Simulation summary

## Mn16PbGe (space group C2/m)
r2SCAN-L results
calculated bandgap: 0.00 eV

## ScWMo4 (space group C2/m), +2% uniaxial strain along [001], other dimensions held
GGA-PBEsol results
calculated bandgap: 0.00 eV

## C10H8N2S (space group P-1), at 4.5 gigapascals
DFT-LDA results
calculated bandgap: 2.57 eV

## AgCdHgBSe4 (space group I-4), +2% uniaxial deformation along [100]
evGW0@r2SCAN results
calculated bandgap: 0.66 eV

## Ta2TiSi2C5 (space group P3m1), at 15 gigapascals
HSE results
calculated bandgap: 0.00 eV

## BaPt3Cu2 (space group P6/mmm), +1.2% uniaxial deformation along [0001]
DFT-LDA results
calculated bandgap: 0.00 eV

## WSb4 (space group C2/c)
GGA-PBEsol results
calculated bandgap: 0.00 eV

## Pb4SrTe5 (space group R-3m), +1.6% biaxial strain parallel to (0001)
DFT-LDA results
calculated bandgap: 0.95 eV